According to DFT (r2SCAN), Ti5NbMn6 (No. 71) has an energy above the hull (EAH) of 17 meV atom⁻¹.
At the DFT (r2SCAN) level, Y2MnIr2 (No. 71) shows a principal component of the electric field gradient at the iridium site of -29.9 ×10²¹ V/m², an electric field gradient asymmetry η at the iridium nucleus of 0.61, an Ir quadrupolar coupling constant C_Q (absolute value) of 590 MHz and a maximum iridium nuclear quadrupole resonance (NQR) frequency of 313 MHz.
According to r²SCAN+rVV10 shifted to the HSE06 gap, C15H11ClN4 (No. 2) has an Abbe number of 4.7.
At the HSE06 + SOC level, holes in the valence band of C4H14F5N2Sc (No. 72) (remark: The holes are so heavy that they may hop rather than move in bands, which the calculation assumes) shows a thermoelectric power (TEP) at 900 K with doping of 1e+18 per cubic centimetre of 832 μV/K, a thermoelectric power (TEP) at 900 K with doping of 1e+19 per cubic centimetre of 633 μV/K, a thermoelectric power (TEP) at 900 K with doping of 1e+20 per cubic centimetre of 434 μV/K and a thermoelectric power (TEP) at 900 K with doping of 1e+21 per cubic centimetre of 232 μV/K.
At the r²SCAN + SOC level, MnPd15Sn4 (No. 123) shows an orbital contribution to the Mn magnetic moment with spins oriented along the c axis of 0.014 μB and an orbital contribution to the Mn magnetic moment with spins oriented along the a axis of 0.015 μB.
According to DFT (r2SCAN), BaLaSn2 (No. 63) has a principal component of the electric field gradient at the barium site of -5.18 ×10²¹ V/m², an electric field gradient asymmetry η at the barium nucleus of 0.07, a Ba quadrupolar coupling constant C_Q (absolute value) of 29.6 MHz, a maximum barium nuclear quadrupole resonance (NQR) frequency of 14.8 MHz, a principal component of the electric field gradient at the lanthanum site of 8.10 ×10²¹ V/m² and an electric field gradient asymmetry η at the lanthanum nucleus of 0.52.
At the r²SCAN with hybrid band edges level, amorphous Nb2O5 on monolayer MoS2 (remark: a learned potential made the glass; this method failed its lab check) shows a conduction band offset (CBO, Nb2O5 relative to MoS2) of 0.282 eV.
According to DFT (r2SCAN), Sr5Ge2Sb (No. 140) has a theoretical direct band gap of 0.48 eV and a theoretical fundamental gap including spin–orbit effects of 0.33 eV.
At the DFT (r2SCAN) level, Sc3MnCo2 (No. 123) shows a plasma frequency of 2.82 eV, an rms band velocity at the Fermi level of 3.54 ×10⁵ m/s, a ρ_0λ product of 24.1 ×10⁻¹⁶ Ω m² and a current spin polarisation P of 68 %.
According to DFT (r2SCAN), VCo2Ir (P4/mmm) has an A_U of 1.2.
According to PBE0, a Hf-for-Al substitution complexed with a Sr-for-La substitution in rhombohedral perovskite LaAlO3 has a binding energy of the complex for (Hf_Al–Sr_La)•• from Hf_Al• + Sr_La• (> 0 is attractive) of 0.05 eV, a binding energy of the complex for (Hf_Al–Sr_La)• from Hf_Al• + Sr_La× (> 0 is attractive) of 0.12 eV and a binding energy of the complex for (Hf_Al–Sr_La)× from Hf_Al• + Sr_La′ (> 0 is attractive) of 0.24 eV.
According to DFT (r2SCAN), Pt6Zn8Ga (No. 148) has a principal component of the electric field gradient at the platinum site of -3.40 ×10²¹ V/m² and an electric field gradient asymmetry η at the platinum nucleus of 0.99.
At the DFT (r2SCAN) level, CaLa2Ir (R-3m) shows a La quadrupolar coupling constant C_Q (absolute value) of 0.813 MHz, a maximum lanthanum nuclear quadrupole resonance (NQR) frequency of 0.174 MHz, a principal component of the electric field gradient at the iridium site of -3.23 ×10²¹ V/m², an electric field gradient asymmetry η at the iridium nucleus of 0.00, an Ir quadrupolar coupling constant C_Q (absolute value) of 63.8 MHz and a maximum iridium nuclear quadrupole resonance (NQR) frequency of 31.9 MHz.
At the DFT (r2SCAN) level, the 189Os Mössbauer resonance in PrOs2B2 (No. 70) shows a nuclear quadrupole coupling constant of osmium of 24.76 mm/s, a principal component of the electric field gradient at the osmium site of 34.8 ×10²¹ V/m² and an electric field gradient asymmetry η at the osmium nucleus of 0.49.
At the r²SCAN shifted to the HSE06 gap level, SrRuO3 (No. 186) shows a refractive index at 589 nm of 2.75.
At the r²SCAN+rVV10 level, a neutral Sc-site vacancy in ScSiSe3 (No. 148) (μ_Sc at the Sc-rich limit) shows a formation energy before geometry optimization of 7.96 eV.